Calculated properties

Formula	Space group	Case	Functional	Remark	Result
HfSiO₄	I4₁/amd, #141	vacancy on the Hf sublattice (V_Hf), net spin moment: 1 μB for charge -3, 0 μB for charge -4	HSE	one charge is never the lowest (negative U)	transition level (3-/4-) above Ev 1.96 eV; transition level (3-/4-) below Ec 5.28 eV
Mg interstitial in a-SiO₂	-	averaged over the lowest-energy site in each cell	r2SCAN+rVV10 on r2SCAN geometries	not checked against measurements; a learned potential made the glass	transition level (2+/0) above Ev 3.42 eV
wurtzite AlN	-	interstitial H paired with Mg incorporated on the Al sublattice (Hᵢ–Mg_Al), most stable geometry for each charge state	DD-r2SCAN	the pair may not be bound; not checked against measurements	transition level (0/2-) above Ev 4.51 eV; pressure derivative of the (0/-2) level position above the valence-band maximum 8 meV/GPa; pressure derivative of the (0/-2) level depth below the conduction-band minimum 35 meV/GPa
ZB GaAs	-	Ru incorporated on the Ga sublattice (Ru_Ga), net spin moment: 0 μB for charge +1, 1 μB for charge 0	HSE	-	donor level (+/0) above Ev 0.60 eV; donor level (+/0) below Ec 0.75 eV
Cu_Mo in free-standing monolayer 2H-MoS₂	-	-	rev-vdW-DF2	such values missed their lab check	donor level (+/0) above Ev 0.32 eV; donor level (+/0) below Ec 1.40 eV; charge-state transition energy E(+1/0) on the absolute vacuum scale -5.84 eV; acceptor level (0/-) above Ev 1.05 eV; acceptor level (0/-) below Ec 0.68 eV; charge-state transition energy E(0/-1) on the absolute vacuum scale -5.11 eV
quartz (SiO₂)	P3₂21, #154	interstitial F (Fᵢ)	G₀W₀@r2SCAN + r2SCAN relaxation energies	a lower state may be missing; the guest may have taken a host atom's site; the host's gap may be too narrow; the carriers probably lie mostly on the host's atoms; not converged with the cell's size; not checked against measurements	donor level (+/0) above Ev 2.51 eV
β-SiC	-	Hf incorporated on the C sublattice (Hf_C)	G₀W₀@r2SCAN + r2SCAN relaxation energies	spin-orbit coupling matters here, and is left out; less sure for a partly filled d or f shell; a charge may not be stable; not converged with the cell's size; not checked against measurements	double donor level (2+/+) above Ev 1.63 eV; donor level (+/0) above Ev 1.94 eV
ordered Hf₀.₅Zr₀.₅O₂	Pc, #7	F incorporated on the O sublattice paired with C incorporated on the O sublattice (F_O–C_O), ordered phase of the alloy, minimum-energy defect configuration at each q	r²SCAN	its two charges lie on unlike sites or axes; not checked against measurements	transition level (+/-) above Ev 2.04 eV; pressure derivative of the (+1/-1) level position above the valence-band maximum 0 meV/GPa; pressure derivative of the (+1/-1) level depth below the conduction-band minimum 13 meV/GPa
substitutional Cu on the Hf site in freestanding 1T-HfS₂ monolayer	-	-	dielectric-dependent range-separated hybrid r2SCAN	such values missed their lab check	donor level (+/0) above Ev 0.68 eV; donor level (+/0) below Ec 2.37 eV; charge-state transition energy E(+1/0) on the absolute vacuum scale -6.81 eV; acceptor level (0/-) above Ev 1.22 eV; acceptor level (0/-) below Ec 1.83 eV; charge-state transition energy E(0/-1) on the absolute vacuum scale -6.27 eV
C40 MoSi₂	-	I incorporated on the Si sublattice (I_Si)	DD-RSH-CAM	an unsure finite-size correction; a charge may not be stable; this method missed its lab check	triple donor level (3+/2+) above Ev 0.16 eV; triple donor level (3+/2+) below Ec 0.20 eV; double donor level (2+/+) above Ev 0.20 eV; double donor level (2+/+) below Ec 0.17 eV; transition level (+/-) above Ev 0.29 eV; transition level (+/-) below Ec 0.07 eV
beta-Si₃N₄	-	Al incorporated on the Si sublattice (Al_Si)	DD-RSH-CAM	this method missed its lab check	acceptor level (0/-) above Ev 1.33 eV; acceptor level (0/-) below Ec 5.55 eV
monoclinic HfO2	P21/c	C on O's site, on the O site with 3 Hf neighbours at a mean 2.08 Å, net spin 0 μB at charge +6 and 1 μB at charge +5	DD-r2SCAN	it has rearranged away from the named sites; one charge is never the lowest (negative U); an unsure charge correction	transition level (6+/5+) above Ev 3.07 eV; transition level (6+/5+) below Ec 3.51 eV
wurtzite GaN	P63mc	P on N's site next to interstitial N, in its lowest form at each charge	DD-r2SCAN	not checked against measurements	acceptor level (0/-) above Ev 3.14 eV; pressure derivative of the (0/-1) level position above the valence-band maximum 6 meV/GPa; pressure derivative of the (0/-1) level depth below the conduction-band minimum 32 meV/GPa
sinoite (Si₂ON₂)	-	Fe incorporated on the Si sublattice (Fe_Si)	r2SCAN with HSE06 band edges	less sure for a partly filled d or f shell; an unsure finite-size correction; the host's gap may be too narrow; this method missed its lab check	double acceptor level (-/2-) above Ev 4.98 eV; double acceptor level (-/2-) below Ec 1.63 eV
sulfur substituting for tin in a free-standing black-phosphorus-like puckered SnS monolayer	-	-	dielectric-dependent range-separated hybrid r2SCAN	the same atoms are lower as another defect; such values missed their lab check	transition level (2+/0) above Ev 0.62 eV; transition level (2+/0) below Ec 2.47 eV; charge-state transition energy E(+2/0) on the absolute vacuum scale -5.05 eV
hexagonal La₂O₃	-	Ce incorporated on the La sublattice (Ce_La)	DD-RSH-CAM	less sure for a partly filled d or f shell; r2SCAN misplaces the host's 4f levels; the host's gap may be too wide; not checked against measurements	donor level (+/0) above Ev 3.53 eV; donor level (+/0) below Ec 2.75 eV; acceptor level (0/-) above Ev 5.76 eV; acceptor level (0/-) below Ec 0.52 eV
Pb on S's site in free-standing monolayer 2H-WS2	-	-	dielectric-dependent range-separated hybrid r2SCAN	such values missed their lab check	double donor level (2+/+) above Ev -0.22 eV; double donor level (2+/+) below Ec 3.14 eV; charge-state transition energy E(+2/+1) on the absolute vacuum scale -6.65 eV; donor level (+/0) above Ev 0.78 eV; donor level (+/0) below Ec 2.15 eV; charge-state transition energy E(+1/0) on the absolute vacuum scale -5.65 eV
wurtzite ZnO	P63mc	interstitial As	DD-RSH-CAM	a lower state may be missing; the host's gap may be too wide; this method missed its lab check	transition level (3+/+) above Ev 3.11 eV; transition level (3+/+) below Ec 0.83 eV; donor level (+/0) above Ev 3.14 eV; donor level (+/0) below Ec 0.80 eV
Ru interstitial in a-La₂O₃	-	averaged over the lowest-energy site in each cell	PBEsol on r2SCAN geometries	not checked against measurements; a learned potential made the glass; charge or spin leaves the guest in some cells; this method may prefer other sites	acceptor level (0/-) above Ev 2.65 eV
ordered In₀.₇₅Al₀.₂₅As	P-43m, #215	interstitial Co (Coᵢ), atomically ordered alloy	r2SCAN+rVV10 with HSE06 band edges	a lower state may be missing; spin-orbit coupling matters here, and is left out; less sure for a partly filled d or f shell; a charge may not be stable	double donor level (2+/+) above Ev 0.20 eV; double donor level (2+/+) below Ec 0.84 eV
substitutional Sn on the Hf site in freestanding 1T-HfSe₂ monolayer	-	-	dielectric-dependent range-separated hybrid r2SCAN	such values missed their lab check	acceptor level (0/-) above Ev 1.35 eV; acceptor level (0/-) below Ec 0.70 eV; charge-state transition energy E(0/-1) on the absolute vacuum scale -5.14 eV; double acceptor level (-/2-) above Ev 1.68 eV; double acceptor level (-/2-) below Ec 0.37 eV; charge-state transition energy E(-1/-2) on the absolute vacuum scale -4.81 eV
a-SiO₂ (low density) containing one interstitial Cu atom	-	averaged over the lowest-energy site in each cell	r²SCAN	not checked against measurements; the glass is a bond-switching model	double donor level (2+/+) above Ev 0.03 eV; transition level (+/-) above Ev 4.41 eV
corundum (Al₂O₃)	-	interstitial N (Nᵢ)	DD-RSH-CAM	a lower state may be missing; the guest may have taken a host atom's site; the host's gap may be too wide; this method missed its lab check	transition level (-/3-) above Ev 6.35 eV; transition level (-/3-) below Ec 3.63 eV
Fe on Se's site in free-standing monolayer 2H-MoSe2	-	-	dielectric-dependent range-separated hybrid r2SCAN	such values missed their lab check	donor level (+/0) above Ev 0.91 eV; donor level (+/0) below Ec 1.52 eV; charge-state transition energy E(+1/0) on the absolute vacuum scale -5.07 eV; acceptor level (0/-) above Ev 1.79 eV; acceptor level (0/-) below Ec 0.64 eV; charge-state transition energy E(0/-1) on the absolute vacuum scale -4.19 eV
Se_Pd in a penta-PdSe₂ single layer without substrate	-	-	rev-vdW-DF2	such values missed their lab check	donor level (+/0) above Ev -0.33 eV; donor level (+/0) below Ec 1.72 eV; charge-state transition energy E(+1/0) on the absolute vacuum scale -5.93 eV; acceptor level (0/-) above Ev 1.77 eV; acceptor level (0/-) below Ec -0.38 eV; charge-state transition energy E(0/-1) on the absolute vacuum scale -3.83 eV
YAG (Y3Al5O12)	Ia-3d	interstitial Na	DD-RSH-CAM	a lower state may be missing; the carriers may be the host's own; the host's gap may be too wide; this method missed its lab check	donor level (+/0) above Ev 7.27 eV; donor level (+/0) below Ec 0.82 eV
macedonite (PbTiO₃)	-	interstitial Mo (Moᵢ)	G₀W₀@r2SCAN + r2SCAN relaxation energies	a lower state may be missing; less sure for a partly filled d or f shell; an unsure finite-size correction; the host's gap is unsure; not converged with the cell's size; not checked against measurements	transition level (6+/5+) above Ev 0.90 eV
N on Te's site beside a vacancy of Te in the same plane in free-standing monolayer 2H-MoTe2	-	-	dielectric-dependent range-separated hybrid r2SCAN	the defect holds the carrier little better than the perfect sheet does; such values missed their lab check	double acceptor level (-/2-) above Ev 1.98 eV; double acceptor level (-/2-) below Ec -0.07 eV; charge-state transition energy E(-1/-2) on the absolute vacuum scale -3.42 eV
ZnInGaO₄	R3m, #160	interstitial Cr (Crᵢ)	HSE	a lower state may be missing; less sure for a partly filled d or f shell; the host's gap may be too narrow; the guest may have taken a host atom's site; this method missed its lab check	transition level (4+/3+) above Ev 0.83 eV; transition level (4+/3+) below Ec 2.20 eV
monoclinic ZrO2	P21/c	Ru on Zr's site, net spin 2 μB at charge 0 and 1 μB at charge -1	HSE	-	acceptor level (0/-) above Ev 2.77 eV; acceptor level (0/-) below Ec 2.52 eV
an adatom of Pt on free-standing monolayer 2H-WSe2	-	-	dielectric-dependent range-separated hybrid r2SCAN	a charge is only barely stable; such values missed their lab check	donor level (+/0) above Ev 0.05 eV; donor level (+/0) below Ec 2.53 eV; charge-state transition energy E(+1/0) on the absolute vacuum scale -5.72 eV
β-Ga₂O₃	-	N incorporated on the O sublattice (N_O), O site with 3 Ga ligands, mean bond length 1.91 Å, net spin moment 1 μB when the charge is +4 and 0 μB when it is +3	HISS	it has rearranged away from the named sites; the same atoms are lower as another defect; one charge is never the lowest (negative U); the spin is unsure; this method missed its lab check	transition level (4+/3+) above Ev 1.77 eV; transition level (4+/3+) below Ec 3.62 eV